Simulation summary

We ran DD-PBE0 on HSE06 geometries on a substitutional Zr dopant in cubic diamond (C) (charge -1, spin 1/2, about D2d symmetry, nucleus: C with 4 C at 1.53 to 1.55 Å, 4.38 Å from the atom with the most spin, mean of 8 alike) and found that its isotropic ¹³C hyperfine coupling constant is 8.56 MHz, its ¹³C anisotropic hyperfine parameter b (A∥ = a + 2b) is 0.26 MHz and its spin density integrated over the atom's Voronoi cell is 0.002 electrons.
We ran ωB97X-D3(BJ) on the product complex of the gas-phase ligand exchange ReCl5 + AlH(CH3)2 → ReHCl4 + Al(CH3)2Cl (triplet) and found that its scissile Re–Cl bond distance is 2.48 Å, its Mayer bond order of the Re–Cl bond broken in the reaction is 0.58, its scissile Al–H bond distance is 2.96 Å, its Mayer bond order of the Al–H bond broken in the reaction is 0.00, its rhenium–hydrogen distance for the bond that the reaction forms is 1.63 Å and its bond order (Mayer) of the Re–H bond formed on going from reactants to products is 0.92.
We ran r²SCAN+rVV10 on the reaction Ga-N-H* + AlCl3 → Ga-N-AlCl2* + HCl (next cycle's ligand exchange; following N-H* + GaMe3 → N-GaMe2* + CH4 and then N-GaMe2* + NH3 → N-GaMe(NH2)* + CH4 and then N-GaMe(NH2)* + NH3 → N-Ga(NH2)2* + CH4; the grafted Ga is bonded to one N and one NH2 of the surface) on β-Si3N4(0001) functionalized with 6.0 NH2 and 6.0 NH per square nanometer (1.50 nm² cell) (remark: other bonds change too) and found that its post-reaction bond distance R(Al-N) of the newly formed bond is 1.87 Å.
We ran r²SCAN ΔSCF on the Ga-vacancy pair (Ga_Mg–V_O) in B1 MgO (charge -1, atom: Mg with 5 O at 2.10 to 2.14 Å, 2.1 Å from the defect) (remark: such values missed their lab check, which had only other elements; the frozen core may make Mg's shifts 10 to 20% too large; less sure, as charge may have moved towards the hole) and found that its Mg 2p XPS chemical shift relative to the defect-free host is -1.23 eV and its final-state relaxation contribution to the Mg 2p BE shift from the perfect-lattice value is -0.71 eV.
We ran DFT-HSE06 on F on O's site next to interstitial H in α-Al2O3 (space group R-3c) (net spin 0 μB at charge +2 and 1 μB at charge +1, in a metastable form at charge +2) (remark: one charge is never the lowest (negative U); the pair isn't bound at some charges) and found that its E(2+/+) - E_VBM is 5.71 eV and its E_CBM - E(2+/+) is 2.40 eV.
We ran DFT-r2SCAN on a Ga atom (bonded to 5 O; to 6 O without the defect; 2.17 Å from the defect) at an O vacancy (charge +2; the missing O was bonded to 3 Ga; nearest metals Ga at 1.7 Å, Ga at 2.1 Å, Ga at 2.2 Å, Ga at 2.5 Å and Ga at 3.3 Å) in non-crystalline In-Ga oxide of metal composition In:Ga = 1:5 (remark: not checked against measurements; a learned potential made the glass; without the cell's charged background, about 0.2 eV higher per unit of positive charge; with the core hole its sign may differ) and found that its initial-state ΔBE(Ga 1s) vs. the Ga mean in the defect-free film is -0.44 eV and its initial-state Ga 1s core-level binding energy shift relative to the same atom in the defect-free structure is -0.04 eV.
We ran r²SCAN with semicore states on an O atom (bonded to 3 Ga at 1.87 to 1.92 Å) in non-crystalline In-Ga oxide of metal composition In:Ga = 1:2 (defect-free, quenched sample 4) (remark: such values missed their lab check; a learned potential made the glass) and found that its ¹⁷O quadrupole coupling C_Q (eQV_zz/h) is 5.43 MHz.
When one Ne atom in amorphous Sc2O3 network (at one cell's lowest site, centred 1.94 Å from the nearest atom of the undisturbed glass, closest contact Ne to O 2.42 Å) is calculated with r²SCAN+rVV10 (remark: not checked against measurements; a learned potential made the glass; bonds of the glass change), the incorporation energy relative to the isolated gas species (negative if bound) is 0.75 eV and the solution-energy zero-point correction ΔE_ZPE is 0.04 eV.
When Al on La's site next to Si on La's site in hexagonal La2O3 (space group P-3m1) (charge -1, C1 symmetry) is calculated with RPBE at r²SCAN's lattice (remark: the structure may be metastable in r2SCAN), the average distance between the defect Si atom and 2 neighboring O atoms is 1.732 Å and the average distance between the defect Al atom and 4 neighboring O atoms is 1.808 Å.
We ran DD-RSH-CAM on Sb replacing Pb in rock salt PbSe (space group Fm-3m) and found that its nearest-neighbour distance d_NN of Sb (neighbour: Se), charge +1 is 2.68 Å and its antimony displacement from the lattice site in the +1 charge state is 0.21 Å.
When an O atom (bonded to 3 Hf at 2.06 to 2.12 Å; 1.5 Å from the defect's centre; 5.9 Å into the amorphous HfO2 from the other interface) at interstitial H (charge +1; 4.7 Å into the amorphous HfO2 from the interface) in a stack of all-amorphous HfO2-on-Al2O3 stack is calculated with HSE06 ΔSCF (remark: atoms' shifts narrowly missed their lab check; one small model of the interface), the O 1s CLS vs. the same atom with the defect absent is 0.47 eV.
When Eu-substituted polar orthorhombic Hf0.5Zr0.5O2 with Eu on 12.5% of cation sites and 3.12% of the O sites vacant to compensate it (stress-free, one quasi-random Hf14Zr14Eu4O62 cell) is calculated with r²SCAN+rVV10 (remark: not checked against measurements), the unit-cell dimension a is 5.271 Å, the unit-cell parameter b is 5.090 Å and the lattice parameter c is 5.141 Å.
We ran HSE06 on r²SCAN geometries on an O atom (bonded to 2 In and 1 Zn; 2.58 Å from the defect) at interstitial H (charge -1; as H on metal; nearest metals Zn at 1.7 Å, Zn at 2.0 Å, In at 2.0 Å, In at 2.8 Å and Zn at 3.3 Å) in non-crystalline In-Zn oxide of metal composition In:Zn = 1:2 (remark: such values missed their lab check; a learned potential made the glass; it may ionize in a larger cell; usually not the lowest form at this charge) and found that its ¹⁷O quadrupole coupling C_Q (eQV_zz/h) is 4.30 MHz.
When the Ta-vacancy pair (Ta_Zr–V_O) in baddeleyite (ZrO2) (charge 0, spin 1/2, on the O site with 4 Zr at a mean 2.21 Å, about C1 symmetry) is calculated with PBEsol on HSE06 geometries, the summed spin population Σρ(O) is 0.27 electrons, the summed spin population Σρ(Ta) is 0.46 electrons and the summed spin population Σρ(Zr) is 0.27 electrons.
When the etch step (*Ge)2(*GeBr)GeBr + MeOH(g) → (*Ge)2(*GeBr)Ge(OCH3) + HBr(g) (MeOH replacing Br) on germanium (100) surface in the 2×1 reconstruction with one bromine atom at each end of every dimer (1.28 nm² cell) is calculated with HSE06-D3(BJ)//r²SCAN+rVV10 (remark: r2SCAN+rVV10 missed its lab check on barriers; the saddle may be that of another motion), the activation energy from the adsorbed state is 1.11 eV, the saddle-point energy relative to the separated-reactant asymptote is 0.89 eV, the backward barrier from the surface-bound products is 0.36 eV and the ΔE_overall (maximum of later-state minus earlier-state energy, incl. desorption) is 1.11 eV.
When a C atom (bonded to 3 F and C; one of 2 alike) of intact adsorbed hexafluoroacetylacetone (enol) on clean InP(110) (coverage 0.68 per nm²) is calculated with r²SCAN on r²SCAN+rVV10 geometries, the atoms-in-molecules (AIM) charge on C in the ground state is 1.82 e and the initial-state C 1s CLS range over like atoms (max − min) is 0.22 eV.
When a free-standing 0.38 nm thick (111) film of TaN (space group Fm-3m) (3 atomic layers, both faces Ta-terminated) is calculated with RPBE on rescaled r²SCAN geometries, the g(E_F), electronic density of states per atom at the Fermi level is 0.437 states/(eV atom).
When O vacancy with added H near the amorphous La2O3/amorphous HfO2 interface (0.5 Å into the amorphous HfO2 from interface 1) is calculated with DFT-r2SCAN (remark: one site in one model; not checked against measurements), the hydrogen binding energy (positive when bound, relative to the free atom) for a charge-conserving reaction at q = +1 is 3.68 eV, the hydrogen binding energy (positive when bound, relative to the free atom) for a charge-conserving reaction at q = 0 is 3.07 eV, the hydrogen binding energy (positive when bound, relative to the free atom) for a charge-conserving reaction at q = -1 is 3.12 eV and the dissociation energy for release of a free H atom, E_F = E_CBM of a-La2O3 is 3.12 eV.
When substitutional Cu on one Al site 5.7 Å below the Al-terminated NiAl(100) surface is calculated with r²SCAN+rVV10 on rescaled rev-vdW-DF2 geometries (remark: the same calculation in rev-vdW-DF2 missed its lab check on pure metals; the clean slab may be magnetic), the reaction energy ΔE for host + Cu(s) → Cu-substituted host + Al(s) is 1.20 eV.
We ran rev-vdW-DF2 on the elementary step SiH2(CH3)2* + * → SiH2CH3* + CH3* on W(110) (remark: not checked against measurements) and found that its surface reaction energy ΔE, each adsorbate in its own cell is -0.63 eV.
We ran TASK on Si_Hf near the a-HfO2/a-In3GaZn2O8 interface (2.5 Å into the amorphous HfO2 from interface 1, at a site bonded to 8 O) (remark: one site in one model; one charge is only metastable; the glass itself may hold the carrier; involves a charge at which the stack's own anions bond to each other; the same calculation in HSE06 missed its lab check) and found that its thermodynamic transition level ε(+2/+1) relative to the valence band maximum of amorphous In3GaZn2O8 is -0.07 eV.
We ran RPBE on diffusion of the Co self-interstitial along the coincidence interface of B20 CoSi(001) with Ti(0001) (matched at 6:15 surface cells, rotated by 0°, Ti strained by 3.4% and -0.5%) (remark: the same calculation in r2SCAN missed its lab check; an idealized interface; not relaxed in its magnetic state; the interface was relaxed in a higher electronic state) and found that its activation energy for migration along [100] is 1.53 eV, its activation energy for migration along [010] is 1.66 eV, its lowest-direction migration energy relative to bulk is 0.31 eV and its migration barrier in the easiest direction minus the bulk's, plus the segregation energy is -4.06 eV.
We ran rev-vdW-DF2 on the inward O diffusion step at the CoSi2(110) surface terminated by Co and Si (1.2 O atoms/nm², from its most stable site on the surface to that up to 2.15 Å deep) (remark: not checked against measurements; a lower route may have been missed) and found that its overall energy barrier without zero-point correction is 3.23 eV, its shift in activation energy due to zero-point vibrations is -0.02 eV and its attempt frequency at 300 °C is 5.5e+12 s⁻¹.
We ran optB86b-vdW on r²SCAN geometries on Fe impurity in hexagonal MoC (space group P-6m2) (rich limits set by the pure elements or spontaneous vacancies, ignoring other compounds) (remark: the same calculation in r2SCAN missed its lab check) and found that its equilibrium E_a for Mo-vacancy-assisted diffusion from the ground-state site, Mo-rich is 9.06 eV and its activation energy for Mo-vacancy-mediated diffusion at equilibrium under C-rich conditions, referenced to the most stable site is 8.61 eV.
We ran r²SCAN+rVV10 on single molybdenum adatom on suspended monolayer SnS2 (1T polytype) without defects (at its deepest site) (remark: a lower state that displaces an atom of the sheet isn't counted) and found that its Hirshfeld atomic spin moment, Mo is 0.00 μB and its total spin magnetic moment is 0.0 μB.
When a single V adatom on clean GaN(10-10) is calculated with transition-state theory on HSE06//r²SCAN+rVV10 with r²SCAN+rVV10's prefactor (remark: the same calculation in r2SCAN+rVV10 missed its lab check on barriers; the adatom is metastable, as it's lower once it enters or rearranges the surface; assumes that the spin changes freely along the path; functionals disagree on its spin), the hopping rate per path in the second easiest direction at 25 °C is 6.1e-19 s⁻¹, the hopping rate per path in the second easiest direction at 100 °C is 1.3e-12 s⁻¹, the hopping rate per path in the second easiest direction at 250 °C is 2.1e-05 s⁻¹ and the hopping rate per path in the second easiest direction at 400 °C is 0.21 s⁻¹.
We ran r²SCAN ΔSCF on r²SCAN+rVV10 geometries on a C atom (in C12H31MoN4; bonded to 3 H and N; C-N 1.47 Å; one of 2 alike) of reacted Mo(NtBu)2(NMe2)2 (turned into C12H31MoN4 (with H from the slab, on O)) on Si(100)-(2×1), with one OH and one H on each dimer, and every OH on the same side of the row (coverage 0.42 per nm²) (remark: its lab check passed, but had no case like this; the surface is metastable, as it has a lower form; other products may be lower) and found that its C 1s binding energy (referenced to the vacuum level of the adsorbate-free surface, calibrated to one measured line) is 289.94 eV.
We ran DFT-HSE06 on the Sr-Li pair (Sr_Hf–Li_i) in monoclinic HfO2 (net spin 0 μB at charge +1 and 1 μB at charge 0) (remark: one charge is never the lowest (negative U)) and found that its E(+/0) - E_VBM is 1.32 eV and its E_CBM - E(+/0) is 4.40 eV.
When Ba replacing Ta in orthorhombic Ta3N5 (on the 4c site with 6 N neighbours at a mean 2.08 Å, with the pure elements as reservoirs) is calculated with r²SCAN with HSE06 band edges (remark: not converged with the cell's size; not checked against measurements), the formation energy (E_F = E_g/2) is 6.41 eV and the lowest-formation-energy charge state at midgap is 1 e.
When the C-Se pair (C_As–Se_As) in cubic GaAs (charge 0, Cs symmetry, atom: the defect's C, with 4 Ga as neighbours) is calculated with DFT-r2SCAN, the Einstein frequency along the stiffest axis (all other atoms fixed) is 567 1/cm, the ν̃_E (intermediate-stiffness axis, all other atoms fixed) is 549 1/cm and the Einstein-oscillator wavenumber ν̃_E for one atom vibrating along its axis of smallest force constant in an otherwise rigid lattice is 529 1/cm.
When O-vacancy defect near the interface between Al2O3 and In0.5Ga0.5As(110) (4.2 Å into the amorphous Al2O3 from interface 2, the lower (110) face of In0.5Ga0.5As against Al2O3, at a site bonded to 3 Al) is calculated with DFT-HSE06 (remark: one site in one model), the net spin moment, q = 0 is 0.00 μB and the minimum Al–Al distance across the vacancy (q = 0) is 2.69 Å.
When the reaction Rh(C2H4)2(Cp)* → Rh(C2H4)2* + (Cp)* on Rh(211) precovered with 7.9 O per nm² (1.78 nm² cell) is calculated with RPBE//rev-vdW-DF2 (remark: the layer rearranges into a higher form than its reference, and a lower one may exist; an adsorbate's ring lies on the surface, and has nearly left its metal; an adsorbed state may be short-lived; only an estimate, as no saddle converged; the reactant is unbound in this method, so this means little), the E_a from the adsorbed reactant is 0.28 eV.